Computed values

HSE06 on r2SCAN geometries gives an O atom (bonded to 1 In, 1 Ga and 1 Zn at 1.80 to 2.12 Å) in underdense amorphous InGaZnO4 of density 5.53 g/cm³ (pristine structure from quench run 5) (remark: such values missed their lab check; a learned potential made the glass; the sign means little, as η is near 1) a C_Q (e²qQ/h) of ¹⁷O of -3.35 MHz.